DFT results

crystal  symmetry  theory  mean Bader charge on lanthanum atoms [e]  mean Bader charge on gold atoms [e]  mean Bader charge on gallium atoms [e]
La2Au3Ga  Pmm2  r2SCAN  1.62  -1.02  -0.18